The reaction O-H* + HfCp2Cl2 → O-Hf(C5H5)Cl2* + CpH (HfCp2Cl2 = dichlorobis(cyclopentadienyl)hafnium) on amorphous SiO2 with 4.1 OH per nm² (1.45 nm² cell) was studied in r²SCAN+rVV10 (remark: one patch of a glass that a learned potential made; the slab has a lower form), where its dTS(H–C) of the bond formed in the reaction equals 1.40 Å, its dTS(Hf–O) of the bond formed in the reaction equals 2.35 Å, its dTS(O–H) of the bond cleaved in the reaction equals 1.29 Å and its lower bound on the magnitude of the imaginary vibrational frequency at the transition state equals 923 cm-1.